First-principles data

Crystal	Space group	Functional	Remark	Theoretical bandgap [eV]
monoclinic Na2PdF5	C2/m	r2SCAN+rVV10	-	1.18
tetragonal oxovanadium(V) phosphate	P4/nmm	GW (G0W0 from r2SCAN)	-	3.53
orthorhombic SmBiS3	Pnma	DFT-HSE06	4f levels left out	2.31
monoclinic YMg3Ni	P2_1/m	r2SCAN+rVV10	-	0.00